Computed values

A nitrogen dopant on an oxygen site (site 2 of 3) in Ta2O5 (Cmmm) (x_N = 5%) was studied in BLYP, where its M_tot per cell equals 1.002 μ_B and its largest atomic spin magnetic moment equals 0.462 μ_B.

Neutral fluorine at an interstitial site in TiHfO4 (P21/m) (periodic cell with 24 atoms) was studied in GGA-PBE, where its M_tot per cell equals 1.001 μ_B and its largest atomic spin magnetic moment equals 0.124 μ_B.

A neutral zinc monovacancy (site 3 of 3) in Zn3Cd2S5 (Cm) (periodic cell with 30 atoms) was studied in GGA-PBEsol (remark: doubtful: the moment doesn't fit the electron count, so bands are partly filled on this k-mesh), where its M_tot per cell equals 0.862 μ_B and its largest atomic spin magnetic moment equals 0.080 μ_B.

Within GGA-PBEsol, a neutral carbon monovacancy in dolomite MgCaC2O6 (R-3) (periodic cell with 40 atoms) is found to have a M_tot per cell of 2 μ_B and a largest atomic spin magnetic moment of 0.549 μ_B.

A phosphorus dopant on an oxygen site in a sheet of NaOH (x_P = 25%) was studied in LDA, where its M_tot per cell equals 1 μ_B and its largest atomic spin magnetic moment equals 0.959 μ_B.

Within GGA-PBE, a magnesium dopant on an indium site in InAgPCl (Cm) (+4.5% biaxial strain in the (10-10) plane (indexed on the ordered cell), 11.1% Mg doping) (remark: doubtful) is found to have a M_tot per cell of 0.481 μ_B and a largest atomic spin magnetic moment of 0.066 μ_B.

Within rSCAN, neutral magnesium on the zirconium site in Zr3Mg2O8 (P63mc) (periodic cell with 26 atoms) is found to have a M_tot per cell of 2 μ_B and a largest atomic spin magnetic moment of 0.673 μ_B.

Within GGA-PBEsol, a neutral phosphorus monovacancy in Al2NP (R3m) (periodic cell with 28 atoms) is found to have a M_tot per cell of 0.926 μ_B and a largest atomic spin magnetic moment of 0.111 μ_B.

A cadmium dopant on a sodium site in YNaS2 (R-3m) (x_Cd = 25%) was studied in PBE0 (remark: doubtful), where its M_tot per cell equals 0.000 μ_B and its largest atomic spin magnetic moment equals 0.000 μ_B.

Within GGA-PBE, Sb substituting for Te (site 5 of 5) in CdHg6Se2Te5 (R3m) (6.67% Sb) (remark: doubtful) is found to have a M_tot per cell of 0.473 μ_B and a largest atomic spin magnetic moment of 0.038 μ_B.

Within LAK, a nickel dopant on a zinc site (site 1 of 2) in Zn2CdMg3O6 (P3m1) (1 out of 6) (remark: doubtful: the moment doesn't fit the electron count, so bands are partly filled on this k-mesh) is found to have a M_tot per cell of 2.125 μ_B and a largest atomic spin magnetic moment of 1.699 μ_B.

Within GGA-PBE, a neutral fluorine monovacancy in Zr3PbO4F6 (Fm-3m) (periodic cell with 28 atoms) (remark: doubtful) is found to have a M_tot per cell of 0.064 μ_B and a largest atomic spin magnetic moment of 0.011 μ_B.

A cadmium dopant on an aluminum site in Al2AsPO8 (I-4) (1 out of 4) was studied in PBE+D3 (remark: doubtful), where its M_tot per cell equals 0.000 μ_B and its largest atomic spin magnetic moment equals 0.000 μ_B.

Within r²SCAN, a neutral nitrogen monovacancy in chalcopyrite MgSiN2 (periodic cell with 32 atoms) is found to have a M_tot per cell of 1 μ_B and a largest atomic spin magnetic moment of 0.135 μ_B.

Within GGA-PBEsol, Sb substituting for Ge (site 1 of 2) in ScGe2NbO8 (I-4) (1 in 4) (remark: doubtful) is found to have a M_tot per cell of 0.427 μ_B and a largest atomic spin magnetic moment of 0.055 μ_B.

Within GGA-PBE, Mn substituting for Ta in Ta2Nb4C3 (P-3m1) (25% Mn) (remark: doubtful) is found to have a M_tot per cell of 0.936 μ_B and a largest atomic spin magnetic moment of 1.184 μ_B.

Within GGA-PBEsol, a neutral carbon monovacancy (site 2 of 4) in SnSi3C4 (P3m1) (periodic cell with 32 atoms) (remark: doubtful: the moment doesn't fit the electron count, so bands are partly filled on this k-mesh) is found to have a M_tot per cell of 0.565 μ_B and a largest atomic spin magnetic moment of 0.107 μ_B.

An aluminum dopant on a silicon site (site 2 of 2) in SnMg4Si3N8 (C2) (1 out of 6) was studied in PBEsol+D3(BJ), where its M_tot per cell equals 0.933 μ_B and its largest atomic spin magnetic moment equals 0.095 μ_B.

Within LDA, a neutral molybdenum monovacancy in 2H-MoS2 (periodic cell with 24 atoms) (remark: doubtful: the moment doesn't fit the electron count, so bands are partly filled on this k-mesh) is found to have a M_tot per cell of 1.799 μ_B and a largest atomic spin magnetic moment of 0.254 μ_B.

Within mBJ, an antimony dopant on a silicon site (site 2 of 2) in alpha-Si3N4 (1 out of 12) is found to have a M_tot per cell of 1 μ_B and a largest atomic spin magnetic moment of 0.243 μ_B.

Within r²SCAN+D4, an arsenic dopant on a sulfur site in Al4Se3S (P3m1) (x_As = 25%) (remark: doubtful) is found to have a M_tot per cell of 1 μ_B.

Neutral arsenic on the indium site in GaInPAs (P3m1) (periodic cell with 36 atoms) was studied in HSE06 (remark: doubtful), where its M_tot per cell equals 0.000 μ_B.

Within GGA-PBE, a gallium dopant on a cadmium site in a sheet of CdI2 (1 out of 12) is found to have a M_tot per cell of 1 μ_B and a largest atomic spin magnetic moment of 0.292 μ_B.

A nickel dopant on a cobalt site (next to 4 Co, 4 Rh and 4 Ti) in Co3Rh3Ti2 (P-4m2) (x_Ni = 16.7%) was studied in GGA-PBE (remark: doubtful), where its M_tot per cell equals 2.904 μ_B and its largest atomic spin magnetic moment equals 0.665 μ_B.

Within GGA-PBEsol, neutral copper at an interstitial site in thortveitite-type In2Si2O7 (periodic cell with 33 atoms) (remark: doubtful) is found to have a M_tot per cell of 0.333 μ_B and a largest atomic spin magnetic moment of 0.082 μ_B.

Al substituting for Mo (site 4 of 4) in Mo2S2SeTe (P3m1) (1 in 12) was studied in rVV10 (remark: doubtful: the moment doesn't fit the electron count, so bands are partly filled on this k-mesh), where its M_tot per cell equals 0.769 μ_B and its largest atomic spin magnetic moment equals 0.193 μ_B.

A silver dopant on a silicon site in HfSiO4 (F-43m) (1 out of 4) was studied in GGA-PBE, where its M_tot per cell equals 1 μ_B and its largest atomic spin magnetic moment equals 0.124 μ_B.

Within GGA-PBE, a scandium dopant on a hafnium site in anatase HfO2 (I41/amd) (1 out of 10) is found to have a M_tot per cell of 1 μ_B and a largest atomic spin magnetic moment of 0.070 μ_B.

Within GGA-PBE, a neutral Na vacancy in NaCuO (I4/mmm) (36-atom cell) (remark: doubtful) is found to have a M_tot per cell of 0.984 μ_B.

A neutral rubidium monovacancy in NaCl-type RbBr (periodic cell with 32 atoms) was studied in r²SCAN (remark: doubtful), where its M_tot per cell equals 0.998 μ_B.

A neutral Fe vacancy in VFeSb (F-43m) (24-atom cell) was studied in GGA-PBEsol, where its M_tot per cell equals 2 μ_B and its largest atomic spin magnetic moment equals 0.734 μ_B.

Within GGA-PBEsol, O substituting for N (next to 3 Si) in Ge3Si3N8 (P-6) (1 in 16) (remark: doubtful) is found to have a M_tot per cell of 0.126 μ_B and a largest atomic spin magnetic moment of 0.005 μ_B.